compound  system  functional  remark  result
amorphous indium gallium zinc oxide with an atomic ratio of In:Ga:Zn = 3:1:1  O atom (bonded to 2 In, 1 Ga and 1 Zn; 2.58 Å from the defect) at interstitial H (charge -1; as H on metal; nearest metals Zn at 1.6 Å, In at 1.9 Å, In at 2.3 Å, Zn at 3.0 Å and Zn at 3.5 Å)  HSE06 on r2SCAN geometries  such values missed their lab check; a learned potential made the glass; usually not the lowest form at this charge  nuclear quadrupole coupling constant C_Q of ¹⁷O -2.38 MHz
amorphous indium gallium zinc oxide with an atomic ratio of In:Ga:Zn = 2:3:1  O atom (bonded to 1 In, 1 Ga and 1 Zn at 1.89 to 2.07 Å), undefected host, quenched structure no. 5  DFT (r2SCAN)  such values missed their lab check; a learned potential made the glass  nuclear quadrupole coupling constant C_Q of ¹⁷O 4.84 MHz; EFG asymmetry parameter η 0.16
amorphous GaZnO_x (Ga/Zn = 5/1)  O atom (bonded to 3 Ga; to 2 Ga without the defect; 3.25 Å from the defect) at interstitial H (charge +1; as a hydroxyl; nearest metals Ga at 2.4 Å, Zn at 2.5 Å, Ga at 3.0 Å, Ga at 3.1 Å and Ga at 3.2 Å)  HSE06 on r2SCAN geometries  such values missed their lab check; a learned potential made the glass  nuclear quadrupole coupling constant C_Q of ¹⁷O 5.07 MHz
amorphous indium gallium zinc oxide with an atomic ratio of In:Ga:Zn = 1:4:1  O atom (bonded to 1 In, 1 Ga and 1 Zn; 3.25 Å from the defect) at an O vacancy (charge 0; the missing O was bonded to 1 In, 1 Ga and 2 Zn; nearest metals Zn at 1.7 Å, In at 1.7 Å, Zn at 1.8 Å, Ga at 2.4 Å and Ga at 3.6 Å)  DFT (r2SCAN)  such values missed their lab check; a learned potential made the glass  nuclear quadrupole coupling constant C_Q of ¹⁷O 4.61 MHz; EFG asymmetry parameter η 0.15
a-InGaZnO$_4$ model prepared by cooling at 3 K/ps  O atom (bonded to 1 In, 1 Ga and 1 Zn; to 2 In, 1 Ga and 1 Zn without the defect; 3.21 Å from the defect) at an O vacancy (charge +2; the missing O was bonded to 1 In and 1 Ga; nearest metals In at 2.3 Å, Zn at 2.9 Å, Ga at 3.1 Å, In at 3.2 Å and In at 3.3 Å)  HSE06 on r2SCAN geometries  such values missed their lab check; a learned potential made the glass; includes a lasting rearrangement of the glass; the sign means little, as η is near 1  nuclear quadrupole coupling constant C_Q of ¹⁷O -4.01 MHz